Calculated properties

ferroelectric orthorhombic HfO$_{2}$, Na$_\text{i}$; DFT-HSE06 (remark: this charge state isn't settled); distance from the Na atom to its nearest neighbour, O (charge -1) 2.00 Å